Computed values

* tetragonal Ta2MoSi2 in #127: PET-OMAD-S (machine-learned potential) E_f -0.6 eV/atom
* rhombohedral CaNi2Al in #166: PBEsol E_f -0.4 eV/atom
* Ge4SnTe5 in Immm: HSE06 E_f -0.1 eV/atom
* rhombohedral NaAlSn2O6 in #146: PBEsol+D3 (remark: doubtful: it includes the strain energy of another functional's geometry) E_f -2.1 eV/atom